First-principles data

Within r2SCAN ΔSCF on r2SCAN+rVV10 geometries, a surface Ir atom (bonded to H and 9 Ir; level with the adsorbate-free surface's top heavy atom; one of 2 alike) beside the adsorbed product of the step NMe2* → MeN=CH2* + H* (earlier: NMe2 is adsorbed alone) on bare Ir(111) (coverage 0.98 per nm²) (remark: its lab check passed, but had no case like this; the product may have lower forms) is found to have a core-level Ir 4f7/2 binding energy (from the Fermi level, calibrated to one measured line) of 60.26 eV, a core-level Ir 4f7/2 binding-energy shift (relative to the substrate's own line) of -0.54 eV, an initial-state part of the Ir 4f7/2 shift (relative to the substrate's own line) of -0.54 eV and a final-state (screening) part of the Ir 4f7/2 shift (relative to the substrate's own line) of 0.00 eV.